Within DD-RSH-CAM, interstitial Cu in γ-InSe in R3m is found to have a closest copper–selenium distance, charge state +1 of 2.35 Å.